## cubic NbLiCu4 [F-43m, cubic]
MS1 results
N(E) within ~0.2 eV of EF: 0.632 states/eV per atom

## tetragonal FePt4 [I4/m, tetragonal]
r²SCAN results
N(E) within ~0.2 eV of EF: 0.999 states/eV per atom
near-EF spin polarization: -42.59 %
largest local spin magnetic moment μ_spin: 3.468 μB